NbMn2Fe in P4/mmm by DFT (PBEsol) -> net spin moment 1.0 μ_B/atom
Sn2GeTeSe3 in P1, P1 site ordering, fraction of unlike pairs = 42% by BEEF-vdW (remark: doubtful: it includes the strain energy of another functional's geometry) -> ΔEf -0.2 eV/atom
Co3Sn2S2 in R-3m by DFT (PBEsol) -> unit-cell parameter a 5.296 Å, cell length c 12.97 Å, volumetric mass density 7.564 g/cm3, average nearest-neighbor distance 2.287 Å [observed: a = 5.361 Å (rhombohedral, 180 K), density 7.25 g/cm³ (rhombohedral, 298 K, calculated from X-ray cell)]
Ge2Sn3ZnO6 in P4mm, under 0.5 GPa pressure by r2SCAN+rVV10 -> electron effective mass 0.38 mₑ